DFT results

r²SCAN run on BaZn2Al(11-20) surface (R-3m), 8.8 Å film finished: mean nearest-neighbour distance = 2.791 Å, slab thickness d between the centres of the outermost atoms = 7.232 Å, minimum nearest-neighbour distance = 2.586 Å
PBEsol+DMFT run on Ca2RuNiGe2 (P-4m2), cobalt replacing ruthenium, 1 in 4 finished: maximum long-time d-shell magnetic moment in the paramagnetic phase = 0.644 μ_B, maximum short-time (τ = 0) d-shell moment = 1.471 μ_B
GGA-PBEsol run on CoPt6Ni5(010) surface (Cmmm), 5.7 Å film finished: mean nearest-neighbour distance = 2.560 Å, slab thickness d between the centres of the outermost atoms = 3.717 Å, minimum nearest-neighbour distance = 2.537 Å
HSE run on AgAlO2 (Pna21), Co substituting for Al, 1 in 8 finished: lattice parameter a = 5.488 Å, unit cell dimension b = 6.964 Å, unit-cell edge length c = 5.431 Å, average nearest-neighbor distance at the 4-coordinate dopant site = 1.852 Å, per-atom volume change ΔV/V_0 = 0.959 %
GGA-PBEsol run on Li2PbGeSe4(100) surface (I-42m), 10.3 Å film finished: γ_surf = 0.3 J m⁻²
SevenNet-0 (machine-learned potential) run on CaCo4In6 (I-42m) finished: V/N = 20 A^3/atom
vdW-DF-cx run on Sr2Pt2Sn (C2/c) finished: DOS within ~0.2 eV of E_F = 0.530 states/eV per atom
r²SCAN run on Ta2Mo2CN(10-10) surface (P-3m1), 13.4 Å film finished: work function Φ = 3.9 eV
r2SCAN+rVV10 run on Pd4Zn2GaSn (P4/mmm), Ni substituting for Zn (14-fold site), 1 in 8 finished: DOS within ~0.4 eV of E_F = 0.397 states/eV per atom
r²SCAN run on AgAl(100) surface (C2/m), 12.2 Å film finished: mean nearest-neighbour distance = 2.740 Å, slab thickness d between the centres of the outermost atoms = 10.25 Å, minimum nearest-neighbour distance = 2.667 Å
r²SCAN run on InAl3N2As2(11-20) surface (P3m1), 9.1 Å film finished: valence band maximum below the vacuum level = 4.9 eV
HISS run on Rh2Pd13(100) surface (P-1), 9.0 Å film finished: DOS within ~0.2 eV of E_F = 0.340 states/eV per atom, spin polarisation in the vicinity of the Fermi level = -51.25 %, largest single-site spin moment (m_max) = 1.802 μ_B